{"compound": "Cs2ZnTeS", "space_group": "P21/m", "method": "r²SCAN+rVV10", "E_hull [meV/atom]": 78, "E_coh per atom [eV per atom]": 2.87, "density [g/cm3]": 4.13, "ΔH_f (incl. SOC) [eV per atom]": -1.105}
{"compound": "europium nickel hydride Eu2NiH6", "space_group": "I4/mmm", "method": "r²SCAN", "magnetic moment per atom [μB/atom]": 1.53}
{"compound": "Er2RhSi3", "space_group": "P63/mmc", "method": "r²SCAN", "electronic DOS at the Fermi energy [per eV per atom]": 0.25}
{"compound": "barium telluride Ba4Te3", "space_group": "R-3m", "method": "r²SCAN+rVV10", "interstitial electron count per f.u.": 0.43}
{"compound": "gadolinium cobalt silicide GdCoSi3", "space_group": "I4mm", "method": "r²SCAN", "absorption cross section per particle volume (C_abs/V) for a small sphere immersed in water, 400 to 700 nm [μm²/μm³]": 12, "absorption cross section per particle volume (C_abs/V) for a small sphere immersed in water, 700 to 1350 nm [μm²/μm³]": 3.9}
{"compound": "La3CoPd", "space_group": "P21/c", "method": "r²SCAN", "La–Co nearest-neighbor distance [Å]": 2.42, "Co–Pd nearest-neighbor distance [Å]": 2.83}
{"compound": "Cu2FeAsO6", "space_group": "P1", "method": "r²SCAN+U", "magnetic moment per atom [μB/atom]": 0.00}
{"compound": "CeTl2Sn intermetallic", "space_group": "P4/mmm", "system": "119Sn Mössbauer spectroscopy", "method": "r²SCAN", "isomeric shift of Sn referred to CaSnO3 or SnO2 [mm/s]": 2.35, "Sn Mössbauer ΔE_Q [mm/s]": -1.84, "electric field gradient V_zz at Sn [×10²¹ V/m²]": 22.1, "asymmetry parameter η of the Sn EFG tensor": 0.09}